First-principles data

Formula & Symmetry & System & Functional & Remark & Result \\
\hline
tetragonal Sc$_{2}$In$_{3}$ & P4/m & - & r2SCAN & - & heat of formation -0.5 eV atom⁻¹ \\
Ni2InGe & P21/m & - & r2SCAN & - & heat of formation -0.2 eV atom⁻¹ \\
double perovskite Sr$_{2}$CaTeO$_{6}$ & - & - & PBEsol & - & shear modulus μ 62 GPa; Young's modulus 157 GPa \\
CdAl4As4S & Imm2 & (152) surface & r2SCAN & - & γ$_{surf}$ 0.8 J/m2 \\
majindeite (Mg$_{2}$Mo$_{3}$O$_{8}$) & - & - & Boltzmann equation in r²SCAN+U & - & relative contribution of phonon coherences to the lattice thermal conductivity at 300 K (BTE, r2SCAN+U) 1.97 %; lattice thermal conductivity anisotropy κ$_{max}$/κ$_{min}$ at 300 K (r2SCAN+U, BTE) 1.90; r2SCAN+U BTE phonon thermal conductivity κ$_{ph}$ in the direction of poorest heat conduction at 300 K 12.02 W/m-K; mean relative phonon linewidth at 300 K (BTE, r2SCAN+U) 0.80 %; average κ$_{lat}$ (r2SCAN+U, 300 K) 19.2 W/m-K \\
orthorhombic CuAlSeS & I2$_{1}$2$_{1}$2$_{1}$ & - & Boltzmann equation in the hybrid HSE06 & - & wave-like tunneling fraction of κ$_{L}$ at 300 K from the Boltzmann transport equation with HSE06 2.58 %; ratio of largest to smallest principal lattice thermal conductivity at 300 K from the phonon Boltzmann equation at the HSE06 level 1.10; HSE06-BTE phonon thermal conductivity at 300 K, minimised over all directions 4.60 W/m-K; average phonon linewidth-to-frequency ratio at 300 K from the Boltzmann transport equation with HSE06 2.90 %; average lattice thermal conductivity at 300 K (HSE06) 4.9 W/m-K \\
(100)-oriented tetragonal TlGaTe$_{2}$ surface & I4/mcm & - & r2SCAN & - & γ$_{surf}$ 0.2 J/m2 \\
Tl2MgSiTe4 & I-42m, #121 & - & r2SCAN & - & mean atomic volume 32 Å³/atom \\
monoclinic CsCu$_{3}$TiSe$_{4}$ & P2 & - & r²SCAN+rVV10 & - & net magnetization 0.0 μ_B/atom \\
tetragonal Mg$_{3}$ZnTe$_{4}$ & I$\bar{4}$2m & - & HSEsol & - & calculated E$_{gap}$ 2.9 eV \\
triclinic CdSnGeAsP & P1 & - & r²SCAN+rVV10 & without scattering by electrons & aa component of the lattice thermal conductivity tensor at 300 K (BTE with r2SCAN force constants) 3.92 W/m-K; b-axis lattice thermal conductivity at 300 K from the Boltzmann transport equation with r2SCAN 3.51 W/m-K; c-axis phonon thermal conductivity κ$_{ph}$ at T = 300 K (Boltzmann transport equation, r²SCAN meta-GGA) 2.60 W/m-K; average lattice thermal conductivity κ$_{L}$ at 300 K without isotope scattering (Boltzmann transport equation, r2SCAN) 3.34 W/m-K; lattice contribution to the thermal conductivity at 300 K, maximized over direction (Boltzmann equation, r2SCAN functional) 3.92 W/m-K \\
orthorhombic W$_{3}$CoB$_{3}$ & Cmcm & - & r2SCAN & - & bulk modulus B 361 GPa \\
monoclinic BiInO$_{4}$ & P2/c & - & r2SCAN & - & density 8.22 g/cm3; E$_{compound}$ − E$_{competing}$ phases 28 meV atom⁻¹; cohesive energy per atom 3.97 eV atom⁻¹ \\
Ra2Cu3O5 & Cmmm & - & r²SCAN+U & - & density 7.54 g/cm3; E$_{compound}$ − E$_{competing}$ phases 43 meV atom⁻¹ \\
α-Y$_{2}$TiO$_{5}$ & - & - & Boltzmann equation in the hybrid HSE06 & - & wave-like tunneling fraction of κ$_{L}$ at 300 K from the Boltzmann transport equation with HSE06 8.22 %; ratio of largest to smallest principal lattice thermal conductivity at 300 K from the phonon Boltzmann equation at the HSE06 level 1.69; lowest principal lattice thermal conductivity κ$_{lat}$ at T = 300 K with the HSE06 hybrid functional 5.78 W/m-K; average phonon linewidth-to-frequency ratio at 300 K from the Boltzmann transport equation with HSE06 2.10 %; orientationally averaged κ$_{ph}$ at T = 300 K from the BTE with HSE06 force constants 7.27 W/m-K \\
orthorhombic MgZnSe$_{2}$ & Pmn2$_{1}$ & - & DD-r²SCANH with spin-orbit coupling & - & calculated E$_{gap}$ 3.4 eV \\
hexagonal ReIr$_{3}$ & P6$_{3}$/mmc & - & r2SCAN & - & calculated E$_{gap}$ 0.0 eV \\
orthorhombic BaTe$_{2}$O$_{6}$ & Cmcm & - & Boltzmann equation in r²SCAN & - & proportion of κ$_{L}$ due to wave-like phonon tunnelling at 300 K (Boltzmann equation, r2SCAN) 19.00 %; κ$_{L}$,max/κ$_{L}$,min (r2SCAN, 300 K) 3.63; smallest principal value of the lattice thermal conductivity tensor at 300 K calculated with the r²SCAN functional 0.71 W/m-K; mean relative phonon linewidth at 300 K (r2SCAN) 3.6 %; orientation-averaged phonon thermal conductivity at 300 K from r²SCAN Boltzmann transport calculations 1.81 W/m-K \\
monoclinic In$_{3}$TeSe$_{3}$ & C2/m & - & r²SCAN+rVV10 & - & net magnetization 0.0 μ_B/atom \\
trigonal Ba$_{3}$P$_{2}$S$_{8}$ & P$\bar{3}$m1 & - & r²SCAN with the gap of HSE06, with independent particles & - & film k at 193 nm 1.15; Re(ñ) of the film at 193 nm 2.76 \\
(10$\bar{1}$2)-oriented trigonal Fe$_{2}$Co$_{3}$Ga surface & P$\bar{3}$m1 & - & r2SCAN & - & work function Φ 4.8 eV \\
BaIn2Sb4 & Pnma & temperature: 600, bands: hse06 & Boltzmann transport at a constant relaxation time (r²SCAN's bands fitted to HSE06's, with spin-orbit coupling) & - & intrinsic (undoped) thermoelectric power at 600 K -205 μV K⁻¹ \\
tetragonal CrVO$_{5}$ & P4/n & - & r²SCAN+U+rVV10 & - & heat of formation -1.9 eV atom⁻¹ \\
orthorhombic La2CoO4 & Cmce & - & r²SCAN+U & - & heat of formation -3.0 eV atom⁻¹ \\